GeS2 (amorphous), reaction Ge-S + NH3 → Ge-NH2 + H-S of one molecule with one Ge-S bond, one site chosen for a low-lying TS, d(Ge–S) = 2.15 Å, ∠Ge–S–Ge = 105°, 3 S on the attacked Ge, 2 Ge on the leaving S / r²SCAN+rVV10 (remark: a learned potential made the glass) / ZPE(pre-reaction complex) − ZPE(free molecule) − ZPE(empty glass): 0.12 eV
Zn2SiO4 (amorphous), reaction Si-O + NH3 → Si-NH2 + H-O of one molecule with one Si-O bond, attack on the Si of one SiO4 unit, at a 1.65 Å bond selected for a low-lying product, leaving O shared by 1 Si and 2 Zn at 119° and 123° to that bond / r²SCAN+rVV10 (remark: a learned potential made the glass; other bonds change too) / ZPE(pre-reaction complex) − ZPE(free molecule) − ZPE(empty glass): 0.20 eV / ZPE(products) − ZPE(free reactant molecule) − ZPE(empty glass): 0.12 eV
ZnSnO3 (amorphous), reaction Sn-O + NH3 → Sn-NH2 + H-O of one molecule with one Sn-O bond, at a representative 2.06 Å Sn–O bond, with the attacked Sn coordinated by 6 O, and the leaving O by 2 Zn and 2 Sn at 91°, 98° and 104° to that bond / r²SCAN+rVV10 (remark: a learned potential made the glass; other bonds change too; includes a lasting rearrangement of the glass) / ZPE(pre-reaction complex) − ZPE(free molecule) − ZPE(empty glass): 0.17 eV